Mg2TiSnO6 (R3); PBEsol; calculated E_gap: 3.2 eV
Sc2TiNbO7 (Cm); HSE06 (remark: doubtful: a missing or small moment may come from starting with too little spin, or none); calculated E_gap: 0.0 eV
CuAg2Sn (I4/mmm); HSE06; calculated E_gap: 0.0 eV
CdI2-type NiO2, ε_[1-100] = +0.8%, uniaxial; M06-SX; calculated E_gap: 3.1 eV
Hf2TiSe4Te2 (P3m1), under +2.25% shear between [11-20] and [0001]; HSE06+D3(BJ); calculated E_gap: 0.0 eV
In2Ga5P7 (R3m); HSE06; calculated E_gap: 1.8 eV
Ba2GeO4 (I4/mmm); GLLB-SC; calculated E_gap: 4.7 eV
Lu2PbBr2 (R-3m), cell parameters taken from Lu2PbCl2; r2SCAN+D3(BJ); calculated E_gap: 0.0 eV